Relaxed structures from a DFT study of these cases:
- S on Si's site with added H near the interface of SiO2 on Si(001)
- S on Si's site near the interface of SiO2 on Si(001)

They can include metastable forms and reference structures, such as a clean host or a free molecule. Learned potentials proposed many of the starting structures, and made any amorphous part.

A periodic cell (H6O86SSi165), relaxed in r2SCAN:
258
Lattice="12.1738 0 0 0 12.1738 0 -0.3008 0.1299 29.8115" pbc="T T T"
O 5.991 6.052 0.099
Si 9.376 11.233 0.096
O 3.835 1.367 0.209
Si 2.481 8.936 0.399
Si 2.283 0.907 0.533
O 10.437 10.077 0.472
Si 4.501 5.536 0.633
Si 11.745 7.661 0.624
Si 7.133 10.546 0.621
Si 5.312 1.902 0.697
Si 11.928 3.891 0.729
Si 7.479 6.6 0.668
Si 9.58 3.268 0.888
O 9.888 0.293 0.996
Si 2.343 10.964 1.679
Si 3.537 7.324 1.821
Si 6.134 0.057 1.922
Si 1.137 2.413 1.944
Si 7.221 8.57 1.93
Si 10.925 9.415 1.916
Si 8.431 4.947 2.032
Si 12.12 5.852 1.977
Si 4.839 3.718 2.066
Si 9.679 1.375 2.209
Si 4.195 11.536 3.146
Si 5.344 7.988 3.242
Si 0.534 10.394 3.16
Si 2.939 3.117 3.313
Si 1.784 6.62 3.256
Si 9.058 9.073 3.327
Si 7.825 0.666 3.431
Si 11.603 1.755 3.438
Si 6.661 4.262 3.409
Si 10.267 5.534 3.382
Si 1.143 8.526 4.541
Si 3.564 1.195 4.56
Si 6.011 6.157 4.644
Si 4.773 9.781 4.636
Si 10.899 3.652 4.68
Si 2.382 4.894 4.72
Si 8.459 10.94 4.669
Si -0.033 12.083 4.718
Si 7.222 2.457 4.788
Si 9.669 7.322 4.757
Si 1.796 0.58 6.013
Si 5.349 1.802 6.023
Si 0.537 4.28 6.042
Si 4.22 5.5 6.04
Si 11.538 7.949 6.018
Si 2.947 9.131 5.974
Si 6.618 10.345 6.021
Si 10.278 11.531 6.046
Si 9.092 3.045 6.067
Si 7.82 6.715 6.062
Si 9.683 1.202 7.396
Si 1.152 2.423 7.36
Si 4.794 3.643 7.381
Si 8.463 4.875 7.399
Si -0.058 6.11 7.387
Si 3.586 7.326 7.379
Si 7.231 8.537 7.424
Si 10.892 9.73 7.421
Si 2.37 10.939 7.383
Si 5.998 12.166 7.395
Si 7.841 0.614 8.742
Si 11.507 1.827 8.742
Si 2.966 3.032 8.731
Si 6.642 4.227 8.733
Si 1.768 6.696 8.743
Si 10.29 5.502 8.755
Si 5.406 7.914 8.771
Si 9.071 9.12 8.798
Si 0.539 10.374 8.758
Si 4.177 11.536 8.762
Si 3.556 1.208 10.106
Si 7.257 2.435 10.126
Si 10.906 3.666 10.102
Si 2.385 4.856 10.092
Si 6.054 6.055 10.089
Si 1.133 8.523 10.083
Si 4.786 9.724 10.143
Si 8.444 10.977 10.116
Si -0.076 12.199 10.126
Si 9.673 7.274 10.17
Si 5.402 1.807 11.437
Si 4.243 5.408 11.431
Si 1.74 0.606 11.503
Si 9.085 3.096 11.489
Si 0.588 4.219 11.466
Si 7.834 6.66 11.524
Si 11.523 7.931 11.496
Si 2.924 9.104 11.469
Si 6.611 10.374 11.474
Si 10.26 11.612 11.477
Si 3.648 7.242 12.721
Si 9.69 1.292 12.847
Si 4.851 3.608 12.835
Si -0.011 6.047 12.787
Si 7.171 8.526 12.799
Si 10.829 9.762 12.803
Si 2.282 10.91 12.825
Si 5.979 12.196 12.836
Si 1.177 2.435 12.909
Si 8.509 4.877 12.949
S 1.922 6.471 14.001
Si 8.971 9.185 14.139
Si 4.114 11.526 14.141
Si 7.811 0.748 14.152
Si 5.342 7.964 14.185
Si 0.448 10.311 14.183
Si 11.488 1.901 14.271
Si 3.073 2.982 14.25
Si 6.605 4.216 14.286
Si 10.409 5.59 14.282
Si 8.32 11.063 15.42
Si 2.505 4.864 15.525
Si 5.976 6.154 15.485
Si 9.745 7.479 15.537
Si -0.155 12.127 15.481
Si 3.568 1.098 15.621
Si 4.664 9.743 15.579
Si 10.909 3.732 15.661
Si 7.142 2.377 15.755
Si 0.838 8.646 15.751
Si 7.932 6.603 16.656
Si 1.748 0.139 16.826
Si 6.382 10.898 16.752
Si 10.154 11.51 16.787
Si 8.869 3.559 16.897
Si 0.647 4.418 16.91
Si 2.686 9.412 16.891
Si 5.515 1.03 16.988
Si 4.245 5.663 16.971
O 8.261 5.066 17.125
Si 11.14 8.676 17.079
O 2.438 10.95 17.423
O 10.43 10.078 17.548
O 0.367 5.864 17.593
H 4.598 4.384 17.662
H 9.866 0.379 17.808
O 7.788 7.604 17.936
O 1.161 3.47 18.142
O 1.198 0.875 18.173
O 2.991 8.491 18.24
O 6.861 10.161 18.154
O 9.212 3.12 18.439
O 11.281 7.915 18.523
Si 4.08 7.363 18.668
Si 6.991 8.688 18.819
Si 11.677 6.396 18.853
Si 1.595 2.179 19.021
O 10.349 5.491 18.959
O 5.487 8.112 18.975
Si 4.612 1.345 19.196
O 3.205 2.193 19.236
Si 9.647 4.185 19.592
O 4.347 12.029 19.821
O 3.684 6.722 20.132
O 5.635 2.148 20.168
O 0.4 6.309 20.178
O 7.802 8.837 20.205
O 0.782 2.09 20.419
O 8.378 4.682 20.428
O 10.735 3.468 20.509
H 2.131 11.03 20.573
O 6.042 5.735 20.789
O 10.601 0.908 21.108
O 8.01 1.496 21.067
H 2.368 7.995 21.083
O 8.721 11.166 21.109
Si 3.459 11.404 21.05
Si 11.531 2.247 21.169
Si 4.68 6.373 21.387
Si 6.554 2.042 21.495
Si 7.245 4.945 21.522
Si 8.114 9.723 21.523
Si 9.123 0.462 21.626
Si 0.522 6.931 21.66
O 4.192 10.111 21.69
O 1.687 8.043 21.761
O 6.716 3.53 22.111
O 11.295 7.623 22.055
O 3.336 0.366 22.203
O 5.054 7.718 22.19
O 3.985 5.261 22.329
O 6.716 9.85 22.317
O 9.19 9.049 22.503
O 5.862 1.079 22.612
O 0.783 5.669 22.639
Si 5.232 9.275 22.587
O 11.769 2.672 22.713
O 7.751 5.853 22.766
O 9.045 0.543 23.244
Si 4.341 1.143 23.196
O 3.907 2.693 23.157
O 9.954 4.586 23.199
Si 10.374 8.238 23.215
Si 3.871 4.237 23.578
Si 10.988 3.525 23.847
Si 8.933 5.66 23.855
O 9.708 7.052 24.106
Si 1.075 5.302 24.176
O 11.283 9.144 24.212
O 4.987 9.433 24.191
O 2.449 4.485 24.293
O 11.31 0.247 24.447
Si 9.856 0.936 24.575
O 4.258 0.457 24.67
O 10.092 2.526 24.745
O -0.105 4.335 24.737
O 5.041 4.513 24.672
O 1.153 6.664 25.026
O 1.708 11.993 24.952
O 4.808 7.051 25.123
O 8.371 5.107 25.257
Si 5.44 8.503 25.443
O 7.067 8.482 25.596
Si 0.231 12.158 25.593
Si 3.1 12.275 25.747
Si 11.184 9.375 25.822
O 9.072 0.429 25.873
Si 4.944 5.619 25.852
O 9.592 9.421 26.093
O -0.239 10.749 26.282
Si 1.125 7.374 26.474
O 2.268 8.52 26.5
O 0.324 1.313 26.559
O 11.871 8.134 26.627
Si 8.077 9.254 26.611
O 2.922 1.393 26.72
Si 7.743 5.068 26.737
O 3.323 11.003 26.717
O 3.671 5.254 26.758
O 6.274 5.739 26.751
O 7.458 10.741 26.805
O 4.828 8.969 26.874
O 7.458 3.546 27.181
Si 3.334 9.478 27.247
Si 8.29 12.082 27.165
Si 1.569 1.921 27.448
O 1.755 3.543 27.61
O 1.384 6.205 27.59
O 7.287 1.025 27.744
O 8.734 5.867 27.747
Si 2.478 5.003 27.806
O 8.176 8.462 28.017
O 9.336 11.71 28.343
Si 7.299 2.503 28.395
Si 8.748 7.141 28.782
O 3.032 9.38 28.838
O 1.29 1.198 28.875
H -0.146 4.258 29.131
O 5.911 2.591 29.242
H 6.039 10.458 29.194
O 8.579 2.784 29.336
O 3.168 5.146 29.269
O 10.28 7.408 29.313
O 0.685 8.441 29.808

A periodic cell (H6O86SSi165), relaxed in r2SCAN:
258
Lattice="12.1738 0 0 0 12.1738 0 -0.3008 0.1299 29.8115" pbc="T T T"
O 0.941 8.345 -0.003
O 5.949 6.098 0.088
Si 9.332 11.262 0.127
O 3.781 1.415 0.201
Si 2.437 8.968 0.395
Si 2.233 0.941 0.53
O 10.38 10.088 0.48
Si 4.463 5.573 0.623
Si 11.707 7.692 0.63
Si 7.084 10.589 0.624
Si 5.264 1.948 0.672
Si 11.875 3.933 0.715
Si 7.439 6.639 0.655
Si 9.53 3.299 0.883
O 9.864 0.304 1.039
Si 2.288 11.004 1.669
Si 3.488 7.359 1.812
Si 6.08 0.108 1.908
Si 1.082 2.459 1.932
Si 7.174 8.61 1.921
Si 10.878 9.444 1.926
Si 8.384 4.987 2.023
Si 12.072 5.885 1.98
Si 4.796 3.759 2.052
Si 9.631 1.418 2.219
Si 4.134 11.594 3.129
Si 5.291 8.037 3.226
Si 0.477 10.451 3.156
Si 2.884 3.175 3.292
Si 1.731 6.672 3.251
Si 9.002 9.121 3.329
Si 7.764 0.721 3.424
Si 11.548 1.822 3.444
Si 6.61 4.312 3.397
Si 10.212 5.585 3.38
Si 3.503 1.258 4.541
Si 1.084 8.583 4.532
Si 5.953 6.207 4.625
Si 4.705 9.837 4.606
Si 10.833 3.713 4.693
Si 2.325 4.948 4.709
Si 8.396 10.995 4.661
Si 12.081 12.146 4.714
Si 7.163 2.513 4.779
Si 9.609 7.372 4.756
Si 1.737 0.655 5.999
Si 5.283 1.874 6.003
Si 0.48 4.345 6.038
Si 4.16 5.566 6.022
Si 7.753 6.763 6.049
Si 11.479 8.014 6.012
Si 2.885 9.197 5.96
Si 6.536 10.408 5.99
Si 10.21 11.605 6.04
Si 9.015 3.108 6.077
Si 5.929 0.062 7.361
Si 9.616 1.273 7.407
Si 1.1 2.494 7.36
Si 4.728 3.717 7.365
Si 8.371 4.935 7.414
Si 12.049 6.174 7.38
Si 3.516 7.39 7.36
Si 7.132 8.593 7.377
Si 10.828 9.806 7.406
Si 2.315 11.017 7.361
Si 7.749 0.683 8.729
Si 11.452 1.91 8.742
Si 2.916 3.119 8.728
Si 10.217 5.561 8.739
Si 1.702 6.766 8.73
Si 8.961 9.194 8.72
Si 0.484 10.471 8.736
Si 4.119 11.629 8.739
Si 6.533 4.31 8.76
Si 5.326 7.974 8.758
Si 1.069 8.612 10.04
Si 12.066 0.122 10.13
Si 3.526 1.304 10.098
Si 7.153 2.499 10.122
Si 10.855 3.745 10.115
Si 2.317 4.935 10.098
Si 5.903 6.13 10.14
Si 9.53 7.358 10.078
Si 4.735 9.813 10.093
Si 8.361 11.026 10.07
Si 11.371 8.04 11.34
Si 9.005 3.129 11.437
Si 2.877 9.218 11.403
Si 10.186 11.666 11.404
Si 1.714 0.778 11.504
Si 5.326 1.9 11.5
Si 0.538 4.324 11.492
Si 4.085 5.499 11.545
Si 7.739 6.714 11.492
Si 6.549 10.428 11.457
Si 11.99 6.233 12.64
Si 10.749 9.823 12.725
Si 2.303 11.049 12.734
Si 5.965 0.075 12.845
Si 9.605 1.31 12.775
Si 3.471 7.422 12.783
Si 7.078 8.562 12.784
Si 4.694 3.671 12.945
Si 8.381 4.882 12.874
Si 1.171 2.576 12.994
S 1.573 6.867 13.989
Si 0.446 10.422 14.002
Si 10.308 5.541 14.108
Si 8.919 9.21 14.083
Si 4.115 11.555 14.131
Si 7.812 0.759 14.187
Si 11.409 1.883 14.161
Si 5.275 7.96 14.216
Si 6.54 4.249 14.283
Si 2.989 3.107 14.522
Si 1.091 8.626 15.347
Si 9.681 7.404 15.358
Si 8.387 11.059 15.447
Si -0.144 12.174 15.439
Si 10.748 3.684 15.516
Si 5.992 6.176 15.517
Si 3.561 1.073 15.643
Si 4.774 9.809 15.563
Si 7.085 2.406 15.761
Si 2.733 4.902 16.04
O 11.986 3.827 16.567
Si 7.951 6.628 16.649
Si 11.347 8.315 16.686
Si 1.75 0.09 16.813
Si 2.839 9.317 16.781
Si 6.462 10.944 16.777
Si 10.323 11.284 16.759
Si 8.803 3.588 16.878
Si 5.515 1.025 16.997
O 8.287 5.118 17.186
Si 4.595 5.478 17.244
O 10.856 9.785 17.2
O 2.185 10.739 17.291
Si 0.999 4.492 17.487
O 7.821 7.675 17.892
H 5.406 4.504 18.047
O 11.705 7.501 18.031
H 10.083 12.068 17.998
O 3.069 8.329 18.079
O 1.279 0.84 18.178
O 6.944 10.219 18.181
O 9.266 3.099 18.372
O 1.3 3.444 18.708
Si -0.164 6.076 18.744
Si 4.215 7.311 18.676
Si 7.042 8.733 18.825
O 10.554 5.38 18.992
O 5.525 8.218 19.007
Si 1.692 1.988 19.237
Si 4.742 1.213 19.258
O 3.294 1.935 19.44
Si 9.783 4.083 19.569
O 4.579 11.865 19.853
O 0.565 6.397 20.145
O 5.759 2.062 20.188
O 3.778 6.763 20.169
O 7.862 8.821 20.209
O 10.832 3.238 20.433
O 8.528 4.621 20.427
H 2.264 11.027 20.508
O 0.856 1.723 20.599
O 6.152 5.728 20.752
Si 3.592 11.314 21.047
O 8.111 1.495 21.129
O 10.646 0.752 21.249
Si 11.59 2.074 21.236
H 2.488 8.001 21.212
O 8.696 11.133 21.159
Si 4.781 6.326 21.386
Si 6.647 2.033 21.536
Si 7.362 4.933 21.48
Si 8.132 9.676 21.555
Si 9.139 0.398 21.715
Si 0.595 6.952 21.651
O 4.204 9.967 21.697
O 1.775 8.034 21.858
O 11.364 7.658 22.019
O 6.792 3.543 22.093
O 3.489 0.278 22.197
O 4.075 5.176 22.27
O 5.148 7.62 22.273
O 6.736 9.787 22.349
O 9.218 9.004 22.52
O 0.775 5.658 22.615
Si 5.263 9.191 22.625
O 5.956 1.105 22.683
O 11.803 2.63 22.74
O 7.844 5.859 22.723
Si 4.414 1.114 23.215
O 3.923 2.647 23.159
O 9.993 4.548 23.196
Si 10.438 8.221 23.201
O 9.008 0.482 23.328
Si 3.909 4.201 23.55
Si 8.994 5.647 23.842
Si 11.025 3.496 23.858
Si 1.098 5.296 24.146
O 9.809 7.015 24.094
O 2.484 4.497 24.238
O 11.316 9.149 24.205
O 4.987 9.404 24.215
O 11.307 0.222 24.456
Si 9.862 0.924 24.617
O 4.286 0.448 24.695
O -0.062 4.316 24.733
O 5.062 4.494 24.66
O 10.114 2.513 24.757
O 1.722 11.991 24.948
O 1.172 6.659 24.999
O 8.394 5.125 25.243
O 4.792 7.034 25.152
Si 5.436 8.481 25.473
O 7.065 8.472 25.61
Si 0.242 12.144 25.589
Si 4.944 5.589 25.848
Si 11.194 9.369 25.814
Si 3.109 12.274 25.753
O 9.098 0.463 25.939
O 9.599 9.42 26.075
O -0.221 10.736 26.287
Si 1.131 7.367 26.447
O 0.323 1.308 26.542
O 2.268 8.519 26.488
O 11.873 8.119 26.61
Si 8.083 9.264 26.601
O 2.917 1.388 26.73
Si 7.755 5.07 26.72
O 6.278 5.721 26.741
O 3.327 11 26.721
O 3.677 5.2 26.752
O 7.464 10.752 26.788
O 4.823 8.958 26.901
O 7.476 3.542 27.157
Si 8.268 12.098 27.187
Si 3.324 9.475 27.25
Si 1.555 1.919 27.442
O 1.736 3.539 27.61
O 1.388 6.2 27.561
O 7.239 1.03 27.747
O 8.723 5.878 27.746
Si 2.469 4.993 27.793
O 8.175 8.486 28.014
Si 7.261 2.516 28.38
O 9.297 11.739 28.379
Si 8.724 7.157 28.776
O 2.996 9.393 28.837
O 1.247 1.207 28.869
H -0.199 4.315 29.12
O 5.86 2.629 29.208
H 6.011 10.506 29.182
O 8.524 2.791 29.346
O 3.142 5.163 29.26
O 10.251 7.425 29.318

A periodic cell (H6O86SSi165, charge +2), relaxed in HSE06:
258
Lattice="12.1738 0 0 0 12.1738 0 -0.3008 0.1299 29.8115" pbc="T T T"
O 0.978 8.322 0.036
O 5.99 6.075 0.134
Si 9.382 11.255 0.128
O 3.83 1.37 0.258
Si 2.473 8.946 0.411
O 10.437 10.099 0.508
Si 2.277 0.917 0.561
Si 4.5 5.552 0.643
Si 11.737 7.676 0.649
Si 7.139 10.565 0.648
Si 5.31 1.91 0.714
Si 7.478 6.618 0.688
Si 11.918 3.905 0.76
Si 9.572 3.285 0.918
O 9.885 0.307 1.038
Si 2.339 10.975 1.696
Si 3.532 7.338 1.831
Si 6.131 0.071 1.943
Si 7.22 8.59 1.949
Si 10.922 9.43 1.94
Si 1.127 2.429 1.968
Si 12.113 5.867 2.002
Si 4.836 3.734 2.074
Si 8.427 4.967 2.056
Si 9.671 1.395 2.237
Si 5.337 8.008 3.246
Si 0.532 10.414 3.175
Si 4.189 11.554 3.155
Si 2.934 3.14 3.32
Si 1.78 6.64 3.265
Si 9.052 9.093 3.346
Si 6.653 4.281 3.42
Si 10.26 5.556 3.4
Si 7.815 0.686 3.451
Si 11.594 1.78 3.463
Si 1.139 8.547 4.545
Si 3.558 1.218 4.562
Si 6.003 6.18 4.643
Si 4.767 9.801 4.636
Si 10.885 3.678 4.699
Si 2.377 4.916 4.724
Si 8.454 10.961 4.682
Si -0.037 12.104 4.73
Si 7.213 2.48 4.799
Si 9.663 7.343 4.77
Si 1.792 0.61 6.014
Si 5.338 1.827 6.024
Si 0.532 4.305 6.043
Si 4.214 5.528 6.036
Si 11.535 7.974 6.018
Si 2.941 9.156 5.971
Si 6.607 10.365 6.018
Si 9.072 3.075 6.083
Si 7.809 6.736 6.061
Si 10.272 11.561 6.054
Si 9.679 1.236 7.402
Si 1.152 2.454 7.36
Si 4.787 3.676 7.374
Si 8.432 4.906 7.414
Si -0.066 6.135 7.381
Si 3.58 7.354 7.369
Si 7.219 8.556 7.414
Si 10.886 9.755 7.415
Si 2.368 10.966 7.373
Si 5.993 12.188 7.382
Si 7.83 0.639 8.727
Si 11.509 1.866 8.742
Si 2.969 3.068 8.723
Si 10.28 5.524 8.738
Si 1.763 6.727 8.728
Si 0.535 10.406 8.741
Si 4.173 11.567 8.748
Si 6.602 4.27 8.756
Si 5.395 7.937 8.761
Si 9.056 9.147 8.775
Si -0.073 0.056 10.107
Si 3.574 1.245 10.082
Si 7.242 2.459 10.103
Si 10.9 3.707 10.104
Si 2.385 4.898 10.078
Si 5.998 6.103 10.127
Si 9.64 7.292 10.131
Si 1.127 8.552 10.059
Si 4.798 9.756 10.116
Si 8.437 11 10.093
Si 5.406 1.837 11.432
Si 11.489 7.969 11.437
Si 2.92 9.161 11.427
Si 10.256 11.639 11.441
Si 1.751 0.665 11.456
Si 9.071 3.099 11.454
Si 0.609 4.263 11.457
Si 4.171 5.452 11.503
Si 7.821 6.676 11.507
Si 6.612 10.406 11.457
Si -0.095 6.089 12.741
Si 6.01 0.057 12.827
Si 9.678 1.3 12.815
Si 4.841 3.624 12.844
Si 3.609 7.364 12.778
Si 7.176 8.549 12.764
Si 10.803 9.779 12.756
Si 2.341 10.984 12.759
Si 1.186 2.47 12.881
Si 8.462 4.859 12.898
Si 0.494 10.329 14.038
Si 8.968 9.203 14.114
Si 4.146 11.582 14.12
Si 7.839 0.75 14.169
Si 11.496 1.898 14.196
Si 3.058 3.007 14.243
Si 10.363 5.501 14.206
S 1.733 6.697 14.221
Si 5.378 7.986 14.191
Si 6.606 4.212 14.28
Si 9.696 7.396 15.409
Si 8.379 11.068 15.444
Si -0.098 12.151 15.406
Si 5.99 6.15 15.471
Si 1.065 8.568 15.529
Si 4.8 9.821 15.537
Si 3.594 1.108 15.647
Si 10.911 3.693 15.64
Si 2.5 4.871 15.598
Si 7.154 2.385 15.762
Si 7.938 6.596 16.657
Si 10.304 11.413 16.715
Si 1.769 0.083 16.793
Si 2.892 9.321 16.796
Si 6.458 10.946 16.789
Si 8.879 3.559 16.909
Si 0.642 4.321 16.929
Si 11.232 8.399 16.858
Si 5.54 1.051 17.019
Si 4.297 5.624 16.974
O 8.29 5.072 17.121
O 10.822 9.928 17.168
O 2.235 10.745 17.222
H 4.633 4.297 17.573
O 0.433 5.76 17.64
H 10.082 0.079 17.919
O 7.853 7.656 17.88
O 1.103 3.285 18.086
O 3.078 8.405 18.135
O 1.299 0.712 18.211
O 6.879 10.166 18.172
O 9.24 3.121 18.433
O 11.359 7.821 18.363
Si 4.147 7.292 18.672
Si 7.031 8.683 18.817
Si 11.736 6.345 18.881
O 5.542 8.07 18.922
Si 1.602 2.064 19.032
O 10.405 5.46 19.006
Si 4.609 1.323 19.233
O 3.209 2.179 19.225
Si 9.677 4.154 19.622
O 4.294 11.996 19.798
O 3.748 6.629 20.086
O 5.639 2.09 20.203
O 0.453 6.401 20.195
O 7.842 8.814 20.191
O 0.779 1.989 20.412
O 8.407 4.656 20.439
O 10.767 3.401 20.494
H 2.127 10.995 20.644
O 6.075 5.711 20.819
O 10.6 0.857 21.123
O 8.009 1.436 21.086
O 8.741 11.122 21.123
Si 3.47 11.39 21.087
Si 11.539 2.182 21.186
Si 4.691 6.338 21.391
Si 6.569 2.003 21.531
Si 7.274 4.917 21.545
Si 8.124 9.686 21.534
H 1.799 8.822 21.63
Si 9.127 0.415 21.657
Si 0.558 6.946 21.717
O 4.19 10.094 21.714
O 1.824 7.918 21.941
O 11.338 7.688 22.036
O 6.749 3.496 22.11
O 3.363 0.368 22.208
O 5.055 7.695 22.168
O 3.995 5.226 22.32
O 6.71 9.814 22.284
O 9.183 9.002 22.514
O 0.768 5.653 22.647
Si 5.236 9.237 22.595
O 5.871 1.063 22.654
O 11.785 2.631 22.712
O 7.787 5.811 22.788
Si 4.349 1.138 23.233
O 3.915 2.682 23.177
O 9.978 4.546 23.202
Si 10.393 8.229 23.223
O 9.054 0.501 23.267
Si 3.88 4.228 23.588
Si 11.008 3.485 23.852
Si 8.974 5.625 23.872
O 9.767 7.01 24.083
Si 1.078 5.284 24.186
O 11.277 9.146 24.225
O 5.006 9.4 24.191
O 2.458 4.486 24.288
O 11.311 0.226 24.481
Si 9.858 0.91 24.601
O 4.245 0.445 24.693
O 10.1 2.498 24.741
O -0.083 4.293 24.733
O 5.05 4.513 24.671
O 1.142 6.644 25.031
O 1.704 11.986 24.976
O 4.818 7.041 25.154
O 8.425 5.1 25.285
Si 5.445 8.494 25.467
O 7.068 8.493 25.627
Si 0.231 12.143 25.628
Si 11.184 9.362 25.841
Si 3.09 12.268 25.776
O 9.066 0.428 25.898
Si 4.96 5.602 25.865
O 9.596 9.404 26.11
O -0.237 10.732 26.305
Si 1.129 7.358 26.477
O 2.267 8.506 26.507
O 0.328 1.294 26.594
O 11.876 8.118 26.628
Si 8.083 9.256 26.639
O 2.919 1.382 26.748
O 6.299 5.718 26.744
O 3.309 10.994 26.737
Si 7.77 5.059 26.754
O 3.697 5.218 26.774
O 7.475 10.742 26.844
O 4.818 8.973 26.883
O 7.48 3.542 27.204
Si 8.294 12.088 27.198
Si 3.323 9.469 27.258
Si 1.569 1.917 27.474
O 1.763 3.536 27.636
O 1.405 6.191 27.585
O 7.293 1.03 27.775
Si 2.495 4.992 27.815
O 8.738 5.865 27.777
O 8.181 8.461 28.04
Si 7.301 2.508 28.42
O 9.34 11.732 28.379
Si 8.75 7.143 28.8
O 3.017 9.376 28.85
O 1.29 1.211 28.908
H -0.154 4.27 29.164
H 6.04 10.477 29.227
O 5.909 2.59 29.262
O 3.177 5.161 29.28
O 10.273 7.413 29.349
O 8.564 2.802 29.378
